Calculated properties

crystal; space group; case; method; remark; result
otherwise adsorbate-free GaN(101̄0) surface; -; "reaction GaCl3(g) + NH2* → NH(GaCl2)* + HCl(g) (exchange with a surface group; the two bonds swap partners) at a surface Ga atom, H on an adjacent N, 1.32 nm² surface cell"; ωB97M-V//r2SCAN+rVV10; not checked against measurements; E_ads before reaction (negative = bound) -2.87 eV
c-Si; -; defect pair of a substitutional tellurium dopant and a substitutional tellurium dopant, charge +1, spin 1/2, about C3v symmetry, nucleus: Si with 4 Si at 2.35 to 2.36 Å, 5.73 Å from the atom with the most spin, mean of 6 alike; r2SCAN on HSE06 geometries; probably depends on the cell's size; spin-up minus spin-down electron count in the atom's Voronoi cell 0.006 electrons
AlN(0001), with three F for every four top Al atoms; -; "surface Al atom (bonded to F and 2 N, and to F of the adsorbate; 1.8 Å below the adsorbate-free surface's top heavy atom) beside reacted CF2 (split into C (on Al and N) and 2 × F (on Al)), coverage 1.00 per nm²"; r2SCAN ΔSCF on r2SCAN+rVV10 geometries; "its lab check passed, but had no case like this; the slab has an unscreened polarization field; the slab's own field lowers the top's lines by roughly 0.55 eV against the substrate's; its calibration, in a metal, may not carry over; other products may be lower"; binding energy Eb of the aluminum 2p3/2 level with respect to the vacuum level of the surface without adsorbates (calibrated to one measured line) 80.81 eV
bare WC(0001), ending in W; -; ordered monolayer of the phosphonic acid C4H11O3P (R-PO(OH)2 → RPO3H* + ½ H2, R = butyl), 4.55 molecules per nm², 1 per cell; rev-vdW-DF2; this kind of calculation missed its lab check; d_SAM (top uncoated-surface atom to top adsorbate atom, excl. H) 7.4 angstrom
In-Zn-O in the amorphous phase (In:Zn at. ratio 1:2); -; "Zn atom (bonded to 4 O; 1.72 Å from the defect) at an O vacancy (charge +2; the missing O was bonded to 2 In and 2 Zn; nearest metals Zn at 1.7 Å, In at 2.2 Å, In at 2.3 Å, Zn at 2.9 Å and Zn at 3.2 Å)"; r²SCAN; "such values missed their lab check; a learned potential made the glass"; "electric quadrupole interaction constant C_Q(⁶⁷Zn) -13.5 MHz; EFG asymmetry parameter η 0.78"
NiAl; Pm-3m; Zr migration by the vacancy mechanism, starting from Zr on Ni's site and a vacancy of Ni, whose lowest pair has Zr moved to Al's site, rich limits set by the pure elements or spontaneous vacancies, ignoring other compounds; optB86b-vdW on r2SCAN geometries; "the same calculation in r2SCAN missed its lab check; an upper bound; diffusion in real samples may be far faster"; "Ea for diffusion, equilibrium cv, Ni-rich 3.24 eV; Ea for diffusion, equilibrium cv, Al-rich 2.17 eV"
interstitial oxygen close to the interface of o-Hf₀.₅Zr₀.₅O₂(100) with amorphous SiO₂; -; 0.4 Å into the orthorhombic Hf0.5Zr0.5O2 from interface 2, bonded to 1 Hf + 1 Si + 1 Zr at charge +2, bonded to 1 Hf + 1 Si + 1 Zr at charge -2; TASK; "one site in one model; the defect moves or rebonds away from this site; the same calculation in HSE06 missed its lab check"; "effective Hubbard correlation energy U of the defect at charge 0 1.61 eV; effective Hubbard correlation energy U of the defect at charge -1 -1.77 eV"
interstitial O in amorphous In-Ga-Zn oxide (In:Ga:Zn = 10:1:1); -; at a site where it rests at charge 0 as a peroxide ion, with O bonded to In at 2.17 Å, In at 2.21 Å, and O bonded to In at 2.16 Å, In at 2.24 Å, Fermi level at the conduction band minimum, against ½O2; HSE06 (relaxed in HSE06); "a learned potential made the glass; not checked against measurements, and a related check on crystals missed; one site in one model"; "defect formation energy, q = -1 0.79 eV; defect formation energy, q = -2 -0.05 eV"
amorphous InGaZnO4 with 6.9 OH per nm²; -; band of the O-H stretch of weakly hydrogen-bonded OH bonded to Ga and In (one mode per cell) at the reacting site after the step O-SiH2(NEt2)* + H2O → O-SiH2(OH)* + HNEt2 (earlier: SiH2(NEt2)2 binds at O-H and loses NEt2 as HNEt2), 1.2 nm² cell; PBEsol; "not checked against measurements; one small patch, and a learned potential made the glass; the product may have lower forms"; IIR per cell (E ⊥ surface) 33 km/mol
the gas-phase ion-pair formation e⁻ + GaCl2(NiPr2) → GaCl2⁻ + NiPr2⁺ (rearranged) + e⁻; -; -; ωB97M-V//ωB97X-D3(BJ); not checked against measurements; 0 K thermochemical threshold energy 4.62 eV
Re adatom on Cu(111); -; -; PBEsol; the same calculation in r2SCAN+rVV10 missed its lab check on barriers; activation energy for adatom hopping along the easiest direction 0.006 eV
Q³ α-cristobalite SiO₂(101) surface (4.9 SiOH nm⁻²); -; "band of the C-C stretch of CH bonded to two C and Hf (mixed with the bend of CH bonded to two C and Hf; C-C stretch of CH3 bonded to C; the 3rd highest in wavenumber of 3 such; 2 modes per cell) at the reacting site after the step O-H* + Hf(MeCp)2Me(OMe) → O-Hf(MeCp)2Me* + MeOH, 1.6 nm² surface cell"; PBEsol; "such values missed their lab check in r2SCAN+rVV10; the product may have lower forms"; harmonic band position averaged over modes with intensities as weights 1254 cm-1
beta-Si₃N₄; P6₃/m; substitutional technetium impurity at the silicon site, charge -2, spin 1/2, about C1 symmetry, nucleus: Si with 4 N at 1.65 to 1.78 Å, 2.6 Å from the atom with the most spin; DD-PBE0 on HSE06 geometries; the isotropic part lacks core polarization; "²⁹Si Fermi contact term -6.00 MHz; anisotropic part b of the silicon-29 hyperfine interaction (where A∥ = a + 2b) -1.17 MHz"
dissociation of surface-bound cyclo[CH(SiCl)CHCHCHCH] into cyclo[CH(Si)CHCHCHCH]* and Cl* on Mo₅Si₃(110) terminated by Si; -; -; optB88-vdW//rev-vdW-DF2; not checked against measurements; reaction energy for separately adsorbed reactants and products -0.25 eV
gas-phase ligand exchange MoHCp(CO)3 + Al(CH3)3 → Mo(CH3)Cp(CO)3 + AlH(CH3)2; -; -; PBE0-D3(BJ)//ωB97X-D3(BJ); not checked against measurements; Δ‡H at 298 K (singlet PES, referenced to separated reactants) 169.1 kJ/mol
Ga_Al defect near the Al₂O₃-on-GaN(0001) interface; -; a-Al₂O₃/GaN(0001) Ga-face, interface 1, 4.8 Å into the a-Al₂O₃, site bonded to 4 O; HSE06; "one site in one model; one charge is only metastable; the glass itself may hold the carrier; this method missed its lab check"; "defect level (0/-2) above EV of a-Al₂O₃ 4.36 eV; trap depth below the conduction band of amorphous Al₂O₃, 0/-2 transition 1.08 eV"